[PBEsol (partly with r2SCAN force constants) + T-matrix] zinc-blende aluminum phosphide, Znᵢ center, net charge +2 e (remark: not checked against measurements; the defect's scattering is probably a little low; a charged defect's resonance can depend on the cell's size): lowest resonant phonon-scattering frequency (sharp or broad, from the scattering phase shifts) = 5.3 THz
[HSEsol] magnesium oxide (MgO) [#225], Li_Mg-B_Mg complex, most stable configuration of each charge state (remark: not checked against measurements): transition level above valence band (+1/0) = 0.20 eV, pressure coefficient of the transition level's height above the valence band (+1/0) = -7 meV/GPa, pressure coefficient of the transition level's depth below the conduction band (+1/0) = 70 meV/GPa
[PBEsol ΔSCF on r2SCAN geometries] TiN(001)/m-HfO₂(010)/TiN(001) stack, Ti atom (bonded to 5 N at 2.02 to 2.17 Å and 1 O at 2.18 Å; bonded to the added O; 4.2 Å into the electrode from the electrode's outer plane) at O on N's site (4.2 Å into the electrode from the electrode's outer plane) in a stack (remark: atoms' shifts narrowly missed their lab check; one small model of the interface; the stack has a lower, rebuilt form): core-level Ti 2p3/2 binding energy (from the Fermi level, calibrated to one measured line) = 455.47 eV, core-level Ti 2p binding-energy shift (relative to the mean line inside the electrode without the defect) = -0.05 eV, initial-state part of the Ti 2p shift (relative to the mean line inside the electrode without the defect) = 0.00 eV, final-state (screening) part of the Ti 2p shift (relative to the mean line inside the electrode without the defect) = -0.05 eV
[rev-vdW-DF2] bare GaN(10-10), ordered monolayer of the thiol C7H8S (R-SH → RS* + H*, R = benzyl, H* on a surface anion), 4.06 molecules per nm², 2 per cell: mean number of bonds to the surface = 1.5 per molecule, mean bond length from the molecule's S to the surface's Ga = 2.42 Å